When the 180° polarization domain wall on the (010) plane of orthorhombic ZrO2 (space group No. 29, Pca2_1) (with the tetragonal pattern reversed and the polar layers in register, which is locally Pbca, strained across the polar axis by 0% along a and +1.5% along b) is calculated with r2SCAN (remark: not checked against measurements), the domain wall formation energy per unit area is 4.6 mJ/m², the wall-migration energy barrier for a single step of the entire wall, with O moving across the cation plane is 208.6 mJ/m² and the change in polarization across the wall, with oxygen crossing the cation plane is 137.9 μC cm⁻².
We ran LDA on r2SCAN+rVV10 geometries on the 180° polarization domain wall on the (100) plane of orthorhombic HfO2 (space group No. 29, Pca2_1) (with the tetragonal pattern kept and the polar layers shifted by half a cell) (remark: not checked against measurements) and found that its domain wall formation energy per unit area is 520 mJ/m².
We ran r2SCAN+rVV10 on the 180° domain wall on (010) in polar orthorhombic (Pca21) Hf0.5Zr0.5O2 (with the tetragonal pattern reversed and the polar layers in register, which is locally Pbca, cations ordered in planes that alternate along b) (remark: not checked against measurements) and found that its domain wall formation energy per unit area is -30.2 mJ/m², its barrier for the whole wall to move one step, with oxygen staying in its cation tetrahedron is 633.9 mJ/m², its change in polarization across the wall, with oxygen staying in its cation tetrahedron is 108.1 μC cm⁻² and its expansion normal to the domain wall is -3 pm.
When the 180° domain wall on the (21-30) plane in wurtzite ZnO (at -3% biaxial strain transverse to the polar axis, IDB* domain wall, kink-to-kink distance 2½ cells, step carried by the kinks already present) is calculated with LDA on r2SCAN+rVV10 geometries (remark: not checked against measurements), the domain wall formation energy per unit area is 258.4 mJ/m² and the DW migration barrier (whole wall, one step) is 144.5 mJ/m².
When the 180° domain wall on the (10-10) plane in wurtzite AlN (zigzag 180° wall with IDB* atomic structure, -2% biaxial strain ⊥ P_s) is calculated with r2SCAN+rVV10 (remark: not checked against measurements), the domain wall formation energy per unit area is 281.2 mJ/m², the DW migration barrier (whole wall, one step) is 662.3 mJ/m², the activationless field for motion of the whole domain wall at 0 K is 32 MV/cm and the polarization change from one side of the DW to the other is 289.3 μC cm⁻².
We ran PBEsol on the 180° domain wall on the (11-20) plane in wurtzite GaN (inversion domain boundary running along the armchair direction) (remark: not checked against measurements) and found that its domain wall formation energy per unit area is 371.5 mJ/m², its DW migration barrier (whole wall, one step) is 304.1 mJ/m² and its polarization change from one side of the DW to the other is 267.6 μC cm⁻².
We ran LDA on r2SCAN+rVV10 geometries on the 180° domain wall on the (11-20) plane in wurtzite ZnS ({11-20} inversion domain boundary, biaxially strained by +4% in the plane normal to [0001]) (remark: not checked against measurements) and found that its domain wall formation energy per unit area is 146.1 mJ/m² and its DW migration barrier (whole wall, one step) is 116.1 mJ/m².
We ran LDA on r2SCAN+rVV10 geometries on the 180° domain wall on the (11-20) plane in wurtzite CdSe (inversion domain boundary running along the armchair direction) (remark: not checked against measurements) and found that its domain wall formation energy per unit area is 129.3 mJ/m² and its DW migration barrier (whole wall, one step) is 108.0 mJ/m².
We ran LDA on r2SCAN+rVV10 geometries on the 180° domain wall on (11-20) in wurtzite Al0.500Ga0.500N (the armchair inversion boundary, one random arrangement of 240 sites) (remark: not checked against measurements) and found that its domain wall formation energy per unit area is 357 mJ/m² and its average barrier to domain-wall displacement by one step with the wall constrained to stay planar is 321 mJ/m².
We ran HSE06 on r2SCAN+rVV10 geometries on the 180° polarization domain wall on the (010) plane of orthorhombic Hf0.625Zr0.375O2 (space group No. 29, Pca2_1) (tetragonal distortion pattern reversed across the wall, polar layers aligned, Pbca-like at the wall, single random configuration of 168 sites) (remark: not checked against measurements) and found that its domain wall formation energy per unit area is -7 mJ/m² and its mean barrier for the wall to move one step, held flat (with oxygen staying in its cation tetrahedron) is 543 mJ/m².
When LiNbO3 (space group R3c), 180° domain boundary on (10-10) (X wall, +2% biaxial strain perpendicular to the polar axis) is calculated with HSE06 on r2SCAN+rVV10 geometries (remark: not checked against measurements; the cell's two walls differ), the domain wall formation energy per unit area is 198.8 mJ/m² and the DW migration barrier (whole wall, one step) is 20.6 mJ/m².